Simulation summary

compound	space group	theory	remark	result
W2Co3Cu	R-3m	PBEsol+DMFT	-	largest lasting magnetic moment of any d shell in the paramagnetic regime 0.491 μ_B; maximum short-time (τ = 0) d-shell moment 1.540 μ_B; quasiparticle mass enhancement factor m*/mb 1.552
Hf4MoN3	P63/mmc	LDA	doubtful: it includes the strain energy of another functional's geometry	heat of formation -1.55 eV atom⁻¹
Sc2IrNi2Pt	P1	HSE06	doubtful: it includes the strain energy of another functional's geometry	heat of formation -0.77 eV atom⁻¹
Lu2SbTe	Fd-3m	PET-MAD-S 1.6 (machine-learned potential)	-	Voigt–Reuss–Hill shear modulus 36.82 GPa; E_VRH 93.32 GPa; C11 173.2 GPa; C12 13.63 GPa; C44 20.64 GPa; Poisson's ratio (Hill) 0.267
gallium dichloride	Cm	r2SCAN+rVV10	-	avg. 1NN shell distance (Cl site) 2.185 Å
Co2RuAl4	R3m	r2SCAN+rVV10	-	mean atomic volume 13.5 Å³ per atom
MnCoSb3	Cmmm	optPBE-vdW	-	average DOS within approximately ±0.2 eV of the Fermi level 0.652 states/eV per atom; spin polarization ratio near the Fermi energy -34.64 %; maximum spin magnetic moment on a single atom 3.341 μ_B
RhAgCu2	Pmm2	SevenNet-0 (machine-learned potential)	-	B0 142 GPa